Simulation summary

We ran LAK on r2SCAN geometries on As-doped In2O3 (Ia-3, 9.5×10²⁰ cm⁻³, 3.12% of In sites substituted) (ordered neutral dopants, site CN = 6 (O neighbors), undoped-host lattice (r2SCAN), site sym. 1, w/o SOC) (remark: not checked against measurements; another form is close in energy, and other methods may prefer it) and found that its computed band centre of the second-lowest impurity band in the band gap above the VBM is 1.38 eV, its computed onset of the second-lowest impurity band in the band gap above the VBM is 1.11 eV, its computed upper edge of the second-lowest dopant-induced band in the band gap above the valence-band maximum is 1.44 eV, its filling of the second-lowest impurity band in the gap is 100 %, its As-projected weight of the second-lowest impurity band within the bandgap is 24 % and its share of the second-lowest impurity band in the gap residing on As's neighboring atoms is 57 %.